Calculated properties

Formula	Case	Functional	Remark	Result
amorphous HfO2 with 6.7 OH/nm²	reaction O-H* + MoCl5 → O-MoCl4* + HCl at a full inhibitor layer of bis(dimethylamino)dimethylsilane (bound by SiMe2(NMe2)2 + H* → SiC4H12N* + C2H7N; 1.7 per nm²), less one molecule per cell,, surface cell area 1.19 nm²	HSE06-D3(BJ)//r²SCAN+rVV10	not checked against measurements; one patch of a glass that a learned potential made	reaction energy (from the separated reactants to the adsorbed products) -2.21 eV; reaction energy (from the separated reactants to the separated products) -1.72 eV
bare (111) face of copper	reaction HfCp(NMe2)3 → Hf(C5H5)(NMe2)2* + NMe2* (HfCp(NMe2)3 = (cyclopentadienyl)tris(dimethylamido)hafnium) at a full inhibitor layer of thiophene (bound by thiophene → C4H3S* + ½ H2; 4.7 per nm²), less one molecule per cell,, surface cell area 1.48 nm²	rev-vdW-DF2//r²SCAN+rVV10	not checked against measurements; a surface atom is drawn up, over an unknown barrier; an unconfirmed saddle; the inhibitors move aside, over an unknown barrier	transition-state energy (relative to the separated reactants) 1.44 eV; activation barrier (from the adsorbed state) 2.06 eV; shift of the transition-state energy by the inhibitor (inhibited less uninhibited surface, each at its best site) 1.64 eV